First-principles data

According to r2SCAN+rVV10, HF/AlN(101̄0) (1.1 molecules nm⁻² adsorbed on the clean surface) (0.93 nm² cell) (remark: from a provisional projection) has a mean F-Al ICOHP (added F bonded to 1 Al) of -7.66 eV and a mean F-Al bond order ICOBI (added F bonded to 1 Al) of 0.62. According to r2SCAN+rVV10, hydroxylated α-Al₂O₃(0001) with 15.3 bridging OH/nm², after adsorption of 2.9 HF/nm² (1.37 nm² cell) (remark: a rebuilt layer, which a real surface needn't reach; from a provisional projection) has a mean F-Al ICOHP (added F bonded to 2 Al) of -4.88 eV and a mean F-Al bond order ICOBI (added F bonded to 2 Al) of 0.34. According to r2SCAN+rVV10, Al(110) slab, initially bare, with F surface coverage of 1.1 atoms per square nanometre (0.90 nm² cell) (remark: from a provisional projection) has a mean F-Al ICOHP (added F bonded to 1 Al) of -7.01 eV and a mean F-Al bond order ICOBI (added F bonded to 1 Al) of 0.60.